Calculated properties

## Pca2_1 Hf0.5Zr0.5O2(111) ferroelectric capacitor with Pt(111) electrodes under short-circuit boundary conditions, 6 cation planes thick, ordered alloy, fcc Pt strained to fit the film, abrupt single-domain model, polarization counted from cubic fluorite, with Y in place of all the outermost cations and 1/2 O removed for each outermost cation at its top interface, polarized away from the top interface, at the interface that the polarization points toward
r2SCAN+rVV10 results
remark: not checked against measurements
areal number density of film O to electrode Pt contacts: 6.6 per nm²
shortest O(film)–Pt(electrode) distance: 2.06 Å
average O(film)–Pt(electrode) contact distance: 2.12 Å
areal number density of film Hf to electrode Pt contacts: 13.3 per nm²
shortest Hf(film)–Pt(electrode) distance: 2.85 Å
average Hf(film)–Pt(electrode) contact distance: 3.28 Å